Computed values

We ran r²SCAN on a Zn atom (bonded to 4 O; 2.82 Å from the defect) at an O vacancy holding one H (charge +1; as H on metal; the missing O was bonded to 1 In and 3 Zn; nearest metals Zn at 2.1 Å, Zn at 2.2 Å, Zn at 2.4 Å, In at 2.4 Å and Zn at 3.1 Å) in amorphous InZnO_x (In/Zn = 1/5) (remark: such values missed their lab check; a learned potential made the glass; the sign means little, as η is near 1) and found that its quadrupole coupling C_Q of ⁶⁷Zn is 17.1 MHz and its field-gradient asymmetry η is 0.97. When diffusion of the pair of substitutional P and a vacancy on Al sites along the coincidence interface of Al3Sc(111) with Ti-terminated TiN(111) (matched at 1:4 surface cells, rotated by 0°, TiN strained by -3.4% and -3.4%) is calculated with r²SCAN (remark: this method missed its lab check; an idealized interface), the migration barrier (along [10-1]) is 1.57 eV, the migration barrier (along [-12-1]) is 1.57 eV, the migration barrier in the easiest direction minus the bulk's is 0.28 eV and the migration barrier in the easiest direction minus the bulk's, plus the segregation energy is -0.32 eV. We ran rev-vdW-DF2 on zirconium disulfide in P-3m1, No. 164 (1T polytype, in tension along [0001], other stresses relaxed) (remark: not checked against measurements) and found that its engineering tensile strain at the peak stress is 11.1 %. When an O atom (bonded to 1 In, 1 Ga and 1 Zn; 3.72 Å from the defect) at interstitial H (charge -1; as H on metal; nearest metals Ga at 1.8 Å, In at 2.1 Å, Ga at 2.5 Å, Zn at 2.6 Å and Ga at 2.6 Å) in amorphous 1:3:2 indium-gallium-zinc oxide is calculated with r²SCAN (remark: not checked against measurements; a learned potential made the glass; usually not the lowest form at this charge; without the cell's charged background, about 0.2 eV higher per unit of positive charge; with the core hole its sign may differ), the initial-state O 1s binding-energy shift (relative to its element's mean in the defect-free film) is -0.51 eV and the initial-state O 1s binding-energy shift (relative to the same atom without the defect) is -0.20 eV. When As substituting for Si at the Σ3 (112)[1-10] symmetric tilt grain boundary in diamond-cubic Si (substituting for Si 0.9 Å from the boundary plane, charge 0, one solute atom per 1.45 nm²) is calculated with r²SCAN (remark: not checked against measurements; a carrier is delocalized, so it depends on the cell's size), the segregation energy from a substitutional site in bulk Si (negative if bound) is -0.07 eV. When the reaction O-Zr(C5H5)(NMe2)2* + H2 → O-ZrH(C5H5)(NMe2)* + HNMe2 (co-reactant's ligand exchange; following O-H* + ZrCp(NMe2)3 → O-Zr(C5H5)(NMe2)2* + HNMe2; the grafted Zr is bonded to one O of the surface) on α-cristobalite SiO$_{2}$(101) surface with 4.9 single silanol groups/nm² (1.63 nm² cell) is calculated with r²SCAN+rVV10, the H-N distance at the transition state (a bond that the reaction forms) is 1.41 Å, the Zr-H distance at the transition state (a bond that the reaction forms) is 2.09 Å, the H-H distance at the transition state (a bond that the reaction breaks) is 0.98 Å, the Zr-N distance at the transition state (a bond that the reaction breaks) is 2.19 Å and the lower bound on the transition state's imaginary frequency is 1056 cm-1. When gaseous W(NtBu)2(NMe2) (name: bis(tert-butylimido)(dimethylamido)tungsten) is calculated with G0W0@ωB97X-D3(BJ)//ωB97X-D3(BJ) (remark: not checked against measurements), the binding energy of occupied level 7 (counted from the highest, with levels of like energy grouped) is 12.0 eV, the binding energy of occupied level 8 (counted from the highest, with levels of like energy grouped) is 12.3 eV, the binding energy of occupied level 9 (counted from the highest, with levels of like energy grouped) is 12.7 eV, the binding energy of occupied level 10 (counted from the highest, with levels of like energy grouped) is 12.9 eV, the binding energy of occupied level 11 (counted from the highest, with levels of like energy grouped) is 13.3 eV and the binding energy of occupied level 12 (counted from the highest, with levels of like energy grouped) is 13.7 eV. We ran r²SCAN on diffusion of Ti-site K via Ti vacancies in Ti$_{2}$CN in I4$_{1}$/amd, No. 141 (an ordered alloy) and found that its Bader charge of K (in the lowest state) is 0.62 e, its magnetic moment of K (in the lowest state) is 0 μB, its relaxation volume (in the lowest state) is 7.4 Å³, its shortest K-N distance (in the lowest state) is 2.33 Å, its shortest K-C distance (in the lowest state) is 2.55 Å and its shortest K-Ti distance (in the lowest state) is 2.72 Å. We ran CCSD(T)//ωB97X-D3(BJ) on the formation of MoHBr(CO)5 from Mo(CO)5 and HBr by gas-phase oxidative addition (remark: the same calculation in ωB97M-V missed its lab check on activation energies; part of the path wasn't followed, so the barrier may be higher; its basis overbinds saddles with such heavy atoms, so the barrier is probably too low) and found that its transition-state enthalpy at 298 K (relative to the separated reactants, singlet path, step 2 of 2) is -48.0 kJ/mol. When the gas-phase protolysis TiHCpCl2 + H2 → TiH2CpCl + HCl is calculated with PW6B95-D3(BJ)//ωB97X-D3(BJ) (remark: the same calculation in ωB97M-V missed its lab check on transition metals' reaction enthalpies), the reaction enthalpy at 298 K is 184.4 kJ/mol. We ran rev-vdW-DF2//r²SCAN+rVV10 on MeOH adsorbed on bare α-Al2O3(1-102) (coverage 0.82 per nm², intact) and found that its adsorption energy (negative if bound) is -1.67 eV. We ran r²SCAN ΔSCF on r²SCAN+rVV10 geometries on a C atom (bonded to H and 2 C) of intact adsorbed Pt(MeCp)Me3 on adsorbate-free β-Si$_{3}$N$_{4}$(0001) (coverage 0.67 per nm²) (remark: not checked against measurements; the surface is metastable, as it has a lower form; partly dissociated, with a bond stretched by over 18%; at best metastable, as a reacted form is lower) and found that its core-level C 1s binding-energy shift (relative to C bonded to H, 2 C and Pt in gaseous Pt(MeCp)Me3, 1.43, 1.43 and 2.33 Å from its heavy neighbours) is 0.01 eV, its initial-state part of the C 1s shift (relative to C bonded to H, 2 C and Pt in gaseous Pt(MeCp)Me3, 1.43, 1.43 and 2.33 Å from its heavy neighbours) is 1.24 eV and its final-state (screening) part of the C 1s shift (relative to C bonded to H, 2 C and Pt in gaseous Pt(MeCp)Me3, 1.43, 1.43 and 2.33 Å from its heavy neighbours) is -1.23 eV. When Re on Hf's site in HfZrO4 in Cmmm is calculated with r²SCAN with HSE06 band edges (remark: such peaks were too low in GaN), the emission peak if radiative (electron capture at charge +1) is 1.93 eV. We ran r²SCAN+rVV10 on vacancy-compensated Sc-doped Hf$_{0.25}$Zr$_{0.75}$O$_{2}$ in the antipolar Pbca structure, 6.25% Sc on cation sites, 1.56% V_O on O sites (stress-free, one quasi-random Zr23Hf7Sc2O63 cell) and found that its effective coordination number of Sc is 6.3, its mean bond length of Sc is 2.143 Å, its effective coordination number of Zr is 6.8, its mean bond length of Zr is 2.146 Å, its effective coordination number of Hf is 6.7 and its mean bond length of Hf is 2.128 Å. We ran ωB97X-D3(BJ) on the TS of the ligand exchange RhHCl$_{2}$(g) + SiH$_{4}$(g) → RhH$_{2}$Cl(g) + SiH$_{3}$Cl(g) (triplet path) and found that its magnitude of the imaginary frequency is 338 cm-1, its Rh-Si distance (additional bond between the two reactants) is 2.41 Å, its Rh-Si Mayer bond order (additional bond between the two reactants) is 0.53, its Rh-H distance (additional bond between the two reactants) is 1.94 Å, its Rh-H Mayer bond order (additional bond between the two reactants) is 0.25 and its total Hirshfeld charge on the first reactant's atoms is -0.05 e. We ran r²SCAN+rVV10 on a free-standing HfO$_{2}$ slab (parent phase: cubic Fm-3m, orientation: (111), cation layers: 5) (with 2 H2O taken up on each face per 44 Å² cell) (remark: not checked against measurements; the film left that phase as it relaxed, and what it became depends on the search; sensitive to the arrangement of H) and found that its spacing between cation layers 1 and 2 (counted from the face with the higher vacuum level) is 3.023 Å, its spacing between cation layers 2 and 3 (counted from the face with the higher vacuum level) is 3.014 Å, its spacing between cation layers 3 and 4 (counted from the face with the higher vacuum level) is 3.026 Å and its spacing between cation layers 4 and 5 (counted from the face with the higher vacuum level) is 3.069 Å.